Simulation summary

Crystal & Symmetry & Theory & Result \\
\hline
Ni2VS4 & #74 & r²SCAN & field gradient Vzz (V) -3.08 ×10²¹ V/m²; field gradient's asymmetry (V) 0.88; quadrupole coupling size (V) 3.87 MHz; highest NQR line (V) 0.760 MHz \\
Ag3Zn2Al3 & P-1 & r²SCAN & field gradient Vzz (Zn) -1.97 ×10²¹ V/m²; field gradient's asymmetry (Zn) 0.36; quadrupole coupling size (Zn) 5.82 MHz; highest NQR line (Zn) 1.71 MHz \\
NbNi12Ge3 & #123 & r²SCAN & field gradient Vzz (Nb) 2.84 ×10²¹ V/m²; field gradient's asymmetry (Nb) 0.00; quadrupole coupling size (Nb) 22.0 MHz; highest NQR line (Nb) 3.66 MHz \\
NiC8H12S4 & #2 & r²SCAN+rVV10 & field gradient Vzz (Ni) 8.32 ×10²¹ V/m²; field gradient's asymmetry (Ni) 0.75; quadrupole coupling size (Ni) 32.6 MHz; highest NQR line (Ni) 17.7 MHz \\
YFe2C2 & Fddd & r²SCAN & field gradient Vzz (Y) -6.46 ×10²¹ V/m²; field gradient's asymmetry (Y) 0.17; field gradient Vzz (Fe) 2.93 ×10²¹ V/m²; field gradient's asymmetry (Fe) 0.09; field gradient Vzz (C) -1.63 ×10²¹ V/m²; field gradient's asymmetry (C) 0.92 \\
RbBi3O4Cl2 & Amm2 & r²SCAN & field gradient Vzz (Rb) -2.63 ×10²¹ V/m²; field gradient's asymmetry (Rb) 0.92; quadrupole coupling size (Rb) 8.48 MHz; highest NQR line (Rb) 4.80 MHz; field gradient Vzz (O) -7.74 ×10²¹ V/m²; field gradient's asymmetry (O) 0.13 \\
SrCrP2O7 & #14 & r²SCAN+U & field gradient Vzz (Sr) -2.30 ×10²¹ V/m²; field gradient's asymmetry (Sr) 0.51; quadrupole coupling size (Sr) 17.0 MHz; highest NQR line (Sr) 2.77 MHz; field gradient Vzz (Cr) -2.62 ×10²¹ V/m²; field gradient's asymmetry (Cr) 0.33 \\
FrBiO2 & C2/c & r²SCAN+rVV10 & field gradient Vzz (Fr) 21.5 ×10²¹ V/m²; field gradient's asymmetry (Fr) 0.84; field gradient Vzz (Bi) -64.1 ×10²¹ V/m²; field gradient's asymmetry (Bi) 0.87; quadrupole coupling size (Bi) 654 MHz; highest NQR line (Bi) 102 MHz \\
AgZn6Ga8 & #148 & r²SCAN & field gradient Vzz (Ag) 3.99 ×10²¹ V/m²; field gradient's asymmetry (Ag) 0.00; field gradient Vzz (Zn) -2.77 ×10²¹ V/m²; field gradient's asymmetry (Zn) 0.63; quadrupole coupling size (Zn) 8.18 MHz; highest NQR line (Zn) 2.30 MHz \\
Cs3RbTh2Te6 & #12 & r²SCAN+rVV10 & field gradient Vzz (Rb) 4.14 ×10²¹ V/m²; field gradient's asymmetry (Rb) 0.74; quadrupole coupling size (Rb) 13.4 MHz; highest NQR line (Rb) 7.25 MHz; field gradient Vzz (Th) -12.2 ×10²¹ V/m²; field gradient's asymmetry (Th) 0.80 \\
Li2CaPaS4 & #119 & r²SCAN & field gradient Vzz (Ca) 0.66 ×10²¹ V/m²; field gradient's asymmetry (Ca) 0.00; quadrupole coupling size (Ca) 0.650 MHz; highest NQR line (Ca) 0.139 MHz \\
Ce2RhIr & #11 & r²SCAN & field gradient Vzz (Rh) -13.3 ×10²¹ V/m²; field gradient's asymmetry (Rh) 0.45 \\
Ni7SnP2 & #139 & r²SCAN & field gradient Vzz (Sn) -1.00 ×10²¹ V/m²; field gradient's asymmetry (Sn) 0.00; field gradient Vzz (P) 1.11 ×10²¹ V/m²; field gradient's asymmetry (P) 0.00 \\
Ba2Mn2Bi2O & P63/mmc & r²SCAN+rVV10 & field gradient Vzz (Mn) -4.81 ×10²¹ V/m²; field gradient's asymmetry (Mn) 0.02; quadrupole coupling size (Mn) 38.4 MHz; highest NQR line (Mn) 11.5 MHz; field gradient Vzz (Bi) -18.9 ×10²¹ V/m²; field gradient's asymmetry (Bi) 0.01 \\
Ca4ZrTi3Ge4O20 & #2 & r²SCAN & field gradient Vzz (Zr) -8.65 ×10²¹ V/m²; field gradient's asymmetry (Zr) 0.64; quadrupole coupling size (Zr) 36.8 MHz; highest NQR line (Zr) 10.3 MHz \\
Zr3Zn3N & #227 & r²SCAN & field gradient Vzz (Zr) -6.35 ×10²¹ V/m²; field gradient's asymmetry (Zr) 0.32; quadrupole coupling size (Zr) 27.0 MHz; highest NQR line (Zr) 7.95 MHz; field gradient Vzz (N) -0.56 ×10²¹ V/m²; field gradient's asymmetry (N) 0.00 \\
monoclinic trilead bis(orthophosphate) & #15 & r²SCAN+rVV10 & field gradient Vzz (P) 0.68 ×10²¹ V/m²; field gradient's asymmetry (P) 0.61 \\
ZrPTe & #71 & r²SCAN & field gradient Vzz (Te) 14.1 ×10²¹ V/m²; field gradient's asymmetry (Te) 0.05 \\
K2NaTlAs2 & #72 & r²SCAN+rVV10 & field gradient Vzz (K) -1.20 ×10²¹ V/m²; field gradient's asymmetry (K) 0.32; quadrupole coupling size (K) 1.76 MHz; highest NQR line (K) 0.893 MHz; field gradient Vzz (Na) 0.52 ×10²¹ V/m²; field gradient's asymmetry (Na) 0.52 \\
yttrium triformate & #160 & r²SCAN & field gradient Vzz (C) 4.53 ×10²¹ V/m²; field gradient's asymmetry (C) 0.66 \\
La2Pd21Si6 & #225 & r²SCAN & field gradient Vzz (La) 0.00 ×10²¹ V/m²; field gradient Vzz (Si) 1.95 ×10²¹ V/m²; field gradient's asymmetry (Si) 0.00 \\
Mn2Co4Zn3 & #164 & r²SCAN & field gradient Vzz (Mn) 1.59 ×10²¹ V/m²; field gradient's asymmetry (Mn) 0.00; quadrupole coupling size (Mn) 12.7 MHz; highest NQR line (Mn) 3.80 MHz \\
Al8BC5 & #166 & r²SCAN & field gradient Vzz (B) -0.96 ×10²¹ V/m²; field gradient's asymmetry (B) 0.00; quadrupole coupling size (B) 0.945 MHz; highest NQR line (B) 0.473 MHz \\
FrK2Ga9 & #119 & r²SCAN & field gradient Vzz (Fr) -15.7 ×10²¹ V/m²; field gradient's asymmetry (Fr) 0.00; field gradient Vzz (K) -1.62 ×10²¹ V/m²; field gradient's asymmetry (K) 0.41; quadrupole coupling size (K) 2.37 MHz; highest NQR line (K) 1.22 MHz \\